Calculated properties

formula	symmetry	system	method	remark	ionisation energy [eV]
ordered Sb2Se0.5Te2.5	C2/m	two-dimensional crystal, 1 layer	rev-vdW-DF2	-	5.13
HgTe	-	(110) film, about 7 Å thick, with Se for the outermost Te	PBEsol+D3(BJ)	-	5.42
AlNbAs2Br2	Pm	sheet, 1 layer	WC	doubtful	5.40
ordered AlP0.5As0.5	P-4m2	(100) face, 17.9 Å film	HSE06	-	5.93